When interstitial H in amorphous In-Si-Zn oxide (In:Si:Zn = 3:1:2) (charge -1, as a hydroxyl whose O is bonded to Zn at 1.90 Å, In at 2.11 Å, with the next O 1.63 Å from H) is calculated with r2SCAN (remark: a learned potential made the glass; this method's wavenumbers just missed their lab check), the harmonic O-H stretch wavenumber is 3148 cm-1, the O-H bond length is 0.992 Å and the Bader charge of H is 0.61 e. We ran r2SCAN on Hf on the Al site adjacent to N on the O site (Hf_Al–N_O) in rhombohedral lanthanum aluminium oxide (q = +2) and found that its Bader charge of O (one atom 3.1 Å from the defect's centre) is -1.44 e, its Bader charge of La (one atom 3.1 Å from the defect's centre) is 2.14 e, its Bader charge of O (one atom 3.3 Å from the defect's centre) is -1.55 e, its Bader charge of O (one atom 3.4 Å from the defect's centre) is -1.57 e, its Bader charge of O (one atom 3.5 Å from the defect's centre) is -1.54 e and its Bader charge of O (one atom 3.6 Å from the defect's centre) is -1.56 e. We ran r2SCAN on a learned potential's geometries on an additional O atom in a-TaB2 (averaged over cells) (remark: a learned potential made the glass; too high, as those sites weren't relaxed in DFT) and found that its median energy of its other sites above the most stable is 2.82 eV. We ran PBEsol on an SnS-type monolayer of Sn2SeTe (Sn and Se above, Sn and Te below) (in a form with the polar displacement turned along the zigzag axis, on the polar form's lattice) (remark: not checked against measurements) and found that its energy relative to the polar form is 7.01 meV per 4-atom cell. When Al on the Sn site adjacent to Ga on the Sn site (Al_Sn–Ga_Sn) in tetragonal rutile tin(IV) oxide (charge -1, spin 1/2, about Cs symmetry, nucleus: Sn with 6 O at 2.04 to 2.11 Å, 3.6 Å from the atom with the most spin) is calculated with HSE06 (remark: the isotropic part lacks core polarization), the isotropic ¹¹⁹Sn hyperfine coupling a is 13.7 MHz and the axial ¹¹⁹Sn hyperfine coupling b (A∥ = a + 2b) is -0.50 MHz. We ran rev-vdW-DF2 on a bilayer of GaSe-type GaInTe2 (Te-In-Ga-Te from the bottom) on GaSe-type GaInTe2 (Te-Ga-In-Te from the bottom) midway between AbbA BaaB and AbbA CbbC stacking (site order: bottom to top, uppercase = anion) (remark: not checked against measurements; sensitive to the choice of valence shells) and found that its energy relative to AbbA BaaB stacking is 19.75 meV per unit cell and its interlayer spacing between the facing atomic planes is 3.449 Å. When the 24 In atoms in amorphous oxide of In and Ga in the atomic ratio 1:2 (pristine structure from quench run 8) is calculated with LAK on r2SCAN geometries (remark: such values missed their lab check, which had only other elements; a learned potential made the glass), the mean size of the quadrupole coupling C_Q of ¹¹⁵In (over all) is 207 MHz, the mean size of the quadrupole coupling C_Q of ¹¹⁵In (over the 14 bonded to 5 O) is 180 MHz and the mean size of the quadrupole coupling C_Q of ¹¹⁵In (over the 9 bonded to 6 O) is 241 MHz. When the surface step BH2OC(CF3)(CHC(CF3)(O))* → BHOC(CF3)(CHC(CF3)(O))* + H* on the Ir(111) surface is calculated with harmonic transition-state theory on r2SCAN+rVV10//rev-vdW-DF2 (remark: the same calculation in rev-vdW-DF2 missed its lab check on barriers; the path may not begin at the reactant's pose; no saddle was found on the path), the log10 of the backward rate constant in s⁻¹ (300 °C, per site at unit coverages) is 11.3.